* monoclinic CdSb₂S₃Br₂ in C2/m: r²SCAN+rVV10 Sb–S nearest-neighbor distance 2.46 Å, Cd–S nearest-neighbor distance 2.61 Å, Cd–Br nearest-neighbor distance 2.71 Å
* tetragonal RhCuGe in P4/nmm: r2SCAN meta-GGA Rh–Ge nearest-neighbor distance 2.40 Å, Cu–Ge nearest-neighbor distance 2.49 Å
* monoclinic ilvaite CaFe₃Si₂O₈(OH): r²SCAN+U H–O nearest-neighbor distance 0.99 Å, Si–O nearest-neighbor distance 1.60 Å, Fe–O nearest-neighbor distance 1.96 Å, Ca–O nearest-neighbor distance 2.30 Å
* monoclinic Bi₂CoO₅ in C2/c: r²SCAN+U Co–O nearest-neighbor distance 1.81 Å, Bi–O nearest-neighbor distance 2.17 Å
* tetragonal Sc₂HfCu in P4/mmm: r2SCAN meta-GGA Sc–Cu nearest-neighbor distance 2.81 Å, closest Hf–Hf contact distance 3.17 Å
* cubic CoRuZnSn in F-43m: r2SCAN meta-GGA Co–Sn nearest-neighbor distance 2.65 Å, Co–Zn nearest-neighbor distance 2.65 Å, Ru–Zn nearest-neighbor distance 2.65 Å
* hexagonal HoNi₄B in P6/mmm: r2SCAN meta-GGA Ni–B nearest-neighbor distance 2.02 Å, closest Ni–Ni contact distance 2.46 Å, Ho–B nearest-neighbor distance 2.84 Å, Ho–Ni nearest-neighbor distance 2.84 Å
* monoclinic NiPtTe₄ in P2/m: r²SCAN+rVV10 Ni–Te nearest-neighbor distance 2.59 Å, Pt–Te nearest-neighbor distance 2.68 Å
* cubic RhSbF₆ in Fm-3m: r2SCAN meta-GGA Rh–F nearest-neighbor distance 2.00 Å, Sb–F nearest-neighbor distance 2.15 Å
* triclinic FeCr₂V₃(PO₄)₆ in P1: r²SCAN+U P–O nearest-neighbor distance 1.50 Å, Fe–O nearest-neighbor distance 1.90 Å, V–O nearest-neighbor distance 1.91 Å, Cr–O nearest-neighbor distance 2.03 Å
* tetragonal Sr₅Zn in P4/mmm: r2SCAN meta-GGA Sr–Zn nearest-neighbor distance 3.42 Å, closest Sr–Sr contact distance 3.70 Å
* monoclinic Ti₁₀C₉ in C2/c: r2SCAN meta-GGA Ti–C nearest-neighbor distance 2.04 Å
* LiRaAs in P63/mmc: r²SCAN+rVV10 Li–As nearest-neighbor distance 2.70 Å, Li–Ra nearest-neighbor distance 3.54 Å
* cubic LaCu₄Ga in F-43m: r2SCAN meta-GGA closest Cu–Cu contact distance 2.52 Å, Cu–Ga nearest-neighbor distance 2.99 Å, La–Cu nearest-neighbor distance 3.00 Å
* orthorhombic CeAc₂CuS₅ in Cmc2₁: r2SCAN meta-GGA Cu–S nearest-neighbor distance 2.30 Å, Ce–S nearest-neighbor distance 2.77 Å, Ac–S nearest-neighbor distance 3.02 Å
* rhombohedral Na₃Ce₃InS₈ in R-3m: r²SCAN+rVV10 In–S nearest-neighbor distance 2.68 Å, Ce–S nearest-neighbor distance 2.80 Å, Na–S nearest-neighbor distance 2.90 Å
* monoclinic Cm(HF)(BF₄)₂F in P2₁/m: r2SCAN meta-GGA H–F nearest-neighbor distance 0.96 Å, B–F nearest-neighbor distance 1.36 Å, d_NN(Cm–F) 2.24 Å
* triclinic C₁₂H₁₀Cl₂N₂O₆ in P-1: r²SCAN+rVV10 H–O nearest-neighbor distance 1.01 Å, H–N nearest-neighbor distance 1.02 Å, C–H nearest-neighbor distance 1.08 Å, C–O nearest-neighbor distance 1.22 Å, closest C–C contact distance 1.38 Å, C–Cl nearest-neighbor distance 1.73 Å
* rhombohedral Ba₃Ta₂S₈ in R-3m: r²SCAN+rVV10 Ta–S nearest-neighbor distance 2.26 Å, Ba–S nearest-neighbor distance 3.03 Å
* monoclinic FeH₃C₄PO₄ in Cc: r²SCAN+rVV10 C–O nearest-neighbor distance 1.15 Å, H–P nearest-neighbor distance 1.40 Å, Fe–C nearest-neighbor distance 1.76 Å
* tetragonal Ba₄Se₃Cl in I4/mmm: r²SCAN+rVV10 Ba–Se nearest-neighbor distance 3.22 Å, Ba–Cl nearest-neighbor distance 3.26 Å
* monoclinic C₁₀H₈N₂S₂ in P2₁/c: r²SCAN+rVV10 C–H nearest-neighbor distance 1.08 Å, C–N nearest-neighbor distance 1.30 Å, closest C–C contact distance 1.39 Å, C–S nearest-neighbor distance 1.73 Å
* orthorhombic Y₆CuZn₅ in Immm: r2SCAN meta-GGA Y–Cu nearest-neighbor distance 3.04 Å, Y–Zn nearest-neighbor distance 3.06 Å
* trigonal CsZnCrCl₆ in P312: r²SCAN+U+rVV10 Cr–Cl nearest-neighbor distance 2.36 Å, Zn–Cl nearest-neighbor distance 2.45 Å, Cs–Cl nearest-neighbor distance 3.41 Å
* tetragonal CaHfTaIr₂ in I-4m2: r2SCAN meta-GGA closest Ir–Ir contact distance 2.58 Å, Hf–Ir nearest-neighbor distance 2.62 Å, Ta–Ir nearest-neighbor distance 2.62 Å, Ca–Ir nearest-neighbor distance 3.40 Å
* triclinic MnAuBr₄ in P-1: r²SCAN+U+rVV10 Au–Br nearest-neighbor distance 2.47 Å, Mn–Br nearest-neighbor distance 2.56 Å
* tetragonal NbZnAl₂ in I-4m2: r2SCAN meta-GGA Nb–Al nearest-neighbor distance 2.66 Å, Zn–Al nearest-neighbor distance 2.66 Å
* monoclinic Ba₂YNpO₆ in C2/m: r2SCAN meta-GGA Np–O nearest-neighbor distance 2.14 Å, Y–O nearest-neighbor distance 2.25 Å, Ba–O nearest-neighbor distance 2.71 Å
* C15H9Br3N2O4S in P-1: r²SCAN+rVV10 H–O nearest-neighbor distance 1.01 Å, H–N nearest-neighbor distance 1.02 Å, C–H nearest-neighbor distance 1.08 Å, C–O nearest-neighbor distance 1.24 Å, closest C–C contact distance 1.37 Å, O–S nearest-neighbor distance 1.44 Å
* Sc4IrPd2Sn in R-3m: r2SCAN meta-GGA Sc–Ir nearest-neighbor distance 2.68 Å, Sc–Pd nearest-neighbor distance 2.79 Å, Sc–Sn nearest-neighbor distance 2.97 Å
* tetragonal Ag₂CuSbTe₄ in I-42m: r²SCAN+rVV10 Cu–Te nearest-neighbor distance 2.56 Å, Ag–Te nearest-neighbor distance 2.74 Å, Sb–Te nearest-neighbor distance 2.84 Å
* Na2Sr2TeO6 in C2/m: r2SCAN meta-GGA Te–O nearest-neighbor distance 1.95 Å, Na–O nearest-neighbor distance 2.31 Å, Sr–O nearest-neighbor distance 2.50 Å